Computed values

compound	space group	system	functional	remark	formation energy E$_{f}$ [eV]
Hf6VSb2	P31m	neutral Sb vacancy, 27-atom cell, from the pure elements	PBEsol	-	3.80
InSb$_{4}$Te$_{7}$	No. 164	neutral In$_{\mathrm{Sb}}$ defect (site 1 of 2), 36-atom supercell, referenced to the pure elements	MS0	doubtful: it includes the strain energy of another functional's geometry	-0.50
Ta$_{3}$MoSi$_{2}$	No. 42	neutral H$_{\mathrm{i}}$ defect, 36-atom supercell, referenced to the pure elements	BEEF-vdW	doubtful: it includes the strain energy of another functional's geometry	0.06
Ta$_{3}$WSe$_{8}$	No. 8	neutral V$_{\mathrm{Se}}$ defect (site 8 of 8), 36-atom supercell, referenced to the pure elements	rVV10	-	2.17
In$_{7}$GaSe$_{6}$S$_{2}$	No. 6	neutral O$_{\mathrm{i}}$ defect, 32-atom supercell, referenced to the pure elements	HSE06+D3(BJ)	doubtful: it includes the strain energy of another functional's geometry	-2.30
Nb$_{2}$RuPd$_{5}$	No. 55	neutral Pd$_{\mathrm{Ru}}$ defect, 32-atom supercell, referenced to the pure elements	PBEsol	-	0.38
ordered Hf$_{0.75}$Zr$_{0.25}$O$_{2}$	No. 6	neutral Zr$_{\mathrm{Hf}}$ defect (site 3 of 3), 48-atom supercell, referenced to the pure elements	HSE06	doubtful: it includes the strain energy of another functional's geometry	0.05
Mg$_{2}$IrCu$_{3}$	No. 166	neutral Ir$_{\mathrm{Mg}}$ defect, 24-atom supercell, referenced to the pure elements	r2SCAN	-	1.36
La$_{3}$Pt$_{2}$NiIn$_{3}$	No. 157	neutral V$_{\mathrm{Pt}}$ defect, 27-atom supercell, referenced to the pure elements	PET-OMat-S (machine-learned potential)	-	2.18
Pt$_{11}$In$_{5}$	No. 10	neutral V$_{\mathrm{Pt}}$ defect (site 6 of 7), in the platinum-rich limit, using a cell of 32 atoms	WC	doubtful: it includes the strain energy of another functional's geometry	1.18
VPd$_{6}$Sb	No. 123	neutral Vac$_{\mathrm{Pd}}$ defect (next to 8 Pd and 4 Sb), 32-atom supercell, referenced to the pure elements	r2SCAN	-	0.83
Ca3LaNi8	R3m	neutral Ca vacancy (next to 3 Ca, 1 La and 12 Ni), 36-atom cell, from the pure elements	HSE06	doubtful: it includes the strain energy of another functional's geometry	0.21
Y3Pt2Au3	P31m	neutral Au interstitial, 24-atom cell, from the pure elements	HSE06	doubtful: it includes the strain energy of another functional's geometry	0.07
MgNiSi	No. 129	neutral Si$_{\mathrm{Mg}}$ defect, 48-atom supercell, referenced to the pure elements	r²SCAN+rVV10	doubtful	1.03
LaPdNiSb$_{2}$	No. 129	neutral Sb$_{\mathrm{Pd}}$ defect, 30-atom supercell, referenced to the pure elements	vdW-DF2	doubtful: it includes the strain energy of another functional's geometry	3.39
CdZn$_{4}$SSe$_{4}$	No. 119	neutral S$_{\mathrm{i}}$ defect, 30-atom supercell, referenced to the pure elements	r²SCAN+D4	doubtful: it includes the strain energy of another functional's geometry	1.26
Mg$_{4}$La$_{2}$IrCu	No. 38	neutral V$_{\mathrm{Mg}}$ defect (next to 2 Cu, 1 Ir, 5 La and 4 Mg), 24-atom supercell, referenced to the pure elements	PBEsol	-	1.59
V$_{2}$CGe	No. 160	neutral Vac$_{\mathrm{C}}$ defect, 28-atom supercell, referenced to the pure elements	HSE06	doubtful: it includes the strain energy of another functional's geometry	2.03
ordered Zr$_{0.25}$Ti$_{0.75}$Zn$_{2}$	No. 156	neutral V$_{\mathrm{Ti}}$ defect (next to 4 Ti and 12 Zn), 36-atom supercell, referenced to the pure elements	r2SCAN	-	2.46
ordered Zr$_{0.25}$Ti$_{1.75}$C	No. 6	neutral V$_{\mathrm{C}}$ defect (site 1 of 3), 36-atom supercell, referenced to the pure elements	BEEF-vdW	doubtful: it includes the strain energy of another functional's geometry	2.65
LiZnCl$_{3}$	No. 12	neutral Xe$_{\mathrm{i}}$ defect, 30-atom supercell, referenced to the pure elements	mBEEF	doubtful: it includes the strain energy of another functional's geometry	2.72
TiMo$_{7}$	No. 123	neutral Mo$_{\mathrm{Ti}}$ defect, in the titanium-rich limit, using a cell of 32 atoms	HSE06	doubtful: it includes the strain energy of another functional's geometry	0.58
MoVS3Se	Pmm2	neutral Se-on-S antisite (site 3 of 3), 24-atom cell, from the pure elements	LDA	doubtful: it includes the strain energy of another functional's geometry	0.57
Ti$_{7}$Bi	No. 139	neutral Ti$_{\mathrm{Bi}}$ defect, in the bismuth-rich limit, using a cell of 32 atoms	r²SCAN+SOC	doubtful: it includes the strain energy of another functional's geometry	0.83
ordered Cd$_{0.625}$Hg$_{0.375}$Te	No. 81	neutral V$_{\mathrm{Cd}}$ defect (site 1 of 4), 32-atom supercell, referenced to the pure elements	r2SCAN	-	2.58
Sr3Pd8Au	C2/m	neutral Pd vacancy (6-fold site), 36-atom cell, from the pure elements	HSE06	doubtful: it includes the strain energy of another functional's geometry	0.90
Sc$_{4}$InS$_{2}$	No. 63	neutral V$_{\mathrm{Sc}}$ defect (10-fold site), 28-atom supercell, referenced to the pure elements	PET-OMat-S (machine-learned potential)	-	1.90
Ta$_{3}$WMo$_{2}$N$_{4}$	No. 99	neutral V$_{\mathrm{Mo}}$ defect (5-fold site), 40-atom supercell, referenced to the pure elements	MS-PBEl	doubtful: it includes the strain energy of another functional's geometry	0.74
Y$_{3}$NiAl$_{3}$Ge$_{2}$	No. 157	neutral V$_{\mathrm{Y}}$ defect, 27-atom supercell, referenced to the pure elements	PBEsol	-	3.20
Y$_{2}$Rh$_{3}$PdIn$_{2}$	No. 156	neutral Pd$_{\mathrm{Y}}$ defect (next to 6 In, 1 Pd and 7 Rh), 32-atom supercell, referenced to the pure elements	r2SCAN	-	2.60
Mg4Sc5Au	P4/mmm	neutral Mg vacancy (8-fold site), 40-atom cell, from the pure elements	r²SCAN+SOC	-	1.99
NbMo$_{5}$	No. 12	neutral V$_{\mathrm{Mo}}$ defect (site 3 of 3), in the niobium-rich limit, using a cell of 36 atoms	SG4	doubtful: it includes the strain energy of another functional's geometry	3.89